DFT results

When the gas-phase dissociation W(CO)4(NCMe)⁻ → W(CO)3(NCMe)⁻ + CO (NCMe: acetonitrile) is calculated with ωB97M-V//ωB97X-D3(BJ) (remark: not checked against measurements), the energy of dissociation at 0 K is 1.33 eV.